Simulation summary

B₈P₇N [P3m1, trigonal]; LDA; electron effective mass: 0.54 m_e
magnesium zinc oxide (Mg₂ZnO₃) [I4/mmm, tetragonal], (001)-plane biaxial strain: +2.25%, cell clamped out of plane; PBE; electron effective mass: 0.28 m_e